Computed values

Compound & Space group & Theory & Remark & Result \\
\hline
LiNa3S6Zr2 & C2/m, monoclinic & r2SCAN meta-GGA & - & volume per atom 20.3 Å3/atom \\
Fe7Ir & I4/mmm, tetragonal & r2SCAN meta-GGA & - & reflectivity (450 nm) 49 %; reflectivity (550 nm) 55 %; reflectivity (633 nm) 58 %; reflectivity (650 nm) 58 % \\
La2Pt4ScZn3 & P-4m2, tetragonal & r2SCAN meta-GGA & - & number of electrons in occupied 5d states per La atom 2.2; barycentre of the filled part of the La 5d band referenced to the Fermi energy -2.81 eV; number of electrons in occupied 4f states per La atom 0.2; barycentre of the filled part of the La 4f band referenced to the Fermi energy -2.23 eV; number of electrons in occupied 3d states per Sc atom 1.8; barycentre of the filled part of the Sc 3d band referenced to the Fermi energy -2.49 eV \\
CdNi4Pr & F-43m, cubic & r2SCAN meta-GGA & - & electric field gradient Vzz at Pr 0.00 ×10²¹ V/m²; electric field gradient Vzz at Ni -1.33 ×10²¹ V/m²; Ni-site field-gradient asymmetry parameter 0.00; Ni NQCC (absolute value) 5.20 MHz; highest pure quadrupole resonance frequency of nickel 2.60 MHz; electric field gradient Vzz at Cd 0.00 ×10²¹ V/m² \\
Mg30MnO32Sr & P4/mmm, tetragonal & r²SCAN+U & - & formation enthalpy -2.97 eV atom⁻¹ \\
Ba10O20Ru4Ti & Fmm2, orthorhombic & r2SCAN meta-GGA & metallic, and in good metals electrons carry most of the heat & Pugh's ductility index (B/G) 2.02; longitudinal wave speed cL 5.36 km/s; shear sound velocity 2.93 km/s; Debye-averaged speed of sound 3.26 km/s; T_Debye 391 K; minimum phonon thermal conductivity 1.0 W/mK \\
AcNiO6Tc & P312, trigonal & r²SCAN+U & - & energy above the convex hull 51 meV atom⁻¹; density 6.47 g/cm^3; spin-orbit-corrected formation energy per atom -2.113 eV atom⁻¹ \\
B36CMg3Si9 & R3m, rhombohedral & r2SCAN meta-GGA & - & mean Bader charge on magnesium atoms 1.72 e; mean Bader charge on silicon atoms 1.11 e; mean Bader charge on boron atoms -0.35 e; mean Bader charge on carbon atoms -2.51 e \\